Compound; Symmetry; Case; Theory; Remark; Result
Co2Mn3O8 (cobalt manganese oxide); Pmn21; (110) surface plane, O-terminated, with Mn (out of MnO), O (out of MnO2), MnO (out of MnO2), O (out of MnO), O and MnO beneath; r²SCAN+U; -; outer atoms move out from slab middle (O) 0.06 Å
laitakarite (Bi4Se2S); -; (0001) surface plane, Se-terminated, with Bi beneath and, on the other side, Bi-terminated, with Bi beneath; r²SCAN+rVV10; -; "mean surface energy 0.20 J/m²; cleavage energy 25.3 meV/Å²; mean tensile surface stress averaged over directions 0.7 N/m"
Pb4ZrTi3O12; I4mm; Pb migration by the vacancy mechanism, charge: 2, path: the easiest; HSE06 on a learned potential's paths; -; migration barrier 2.71 eV
BaLa2ZnS5; I4/mcm; Mg on La's site; hybrid DFT (HSE06); -; "transition level above valence band (+1/-1) 0.70 eV; transition level below conduction band (+1/-1) 1.63 eV"
InSiTe3; C2/m; point defect V(In); hybrid DFT (HSE06); further charges may be stable; "transition level above valence band (+2/+1) 0.17 eV; transition level below conduction band (+2/+1) 0.93 eV; transition level above valence band (+1/-2) 0.61 eV; transition level below conduction band (+1/-2) 0.48 eV; transition level above valence band (-2/-3) 0.71 eV; transition level below conduction band (-2/-3) 0.39 eV"
CdSnAsP; I212121; (110) surface plane, CdSnAs2-terminated, with CdSnP2 beneath, from the bulk band edges; hybrid DFT (HSE06); -; electron affinity 4.57 eV
ordered Ba1.5Ca0.5Si; Ibam; (110) surface plane, terminated by a half layer of Ba, with Ba beneath, from the bulk band edges; DFT (r2SCAN); -; electron affinity 1.78 eV
BaRuO4 (barium ruthenium oxide); P21/c; (001) surface plane, terminated by a half layer of O, with Ba beneath; DFT (r2SCAN); -; surface energy 0.47 J/m²
Cu2ZrTe3 (copper zirconium telluride); C2/m; point defect V(Te), Wyckoff site 4i, x = 0.42, y = 0, z = 0.64; r²SCAN+rVV10 with HSE06 band edges; further charges may be stable; "transition level above valence band (+2/+1) 0.15 eV; transition level below conduction band (+2/+1) 0.15 eV"
scheelite SrWO4; I41/a; Sr and W on each other's sites, charge: 0; DFT (r2SCAN); ends as another defect, in which an exchanged atom lies far from the site that it was given; energy to exchange two nearby atoms 5.94 eV
ordered MgTe0.5S0.5; P3m1; point defect Al(Mg), 1b site (1/3, 2/3, 0.44); r²SCAN+rVV10 with HSE06 band edges; -; "transition level above valence band (+1/0) 2.33 eV; transition level below conduction band (+1/0) 0.07 eV"
Mg2HfO4; C2/m; Mg vacancy; r²SCAN with HSE06 band edges; -; emission width at 300 K (electron capture at charge -1) 0.75 eV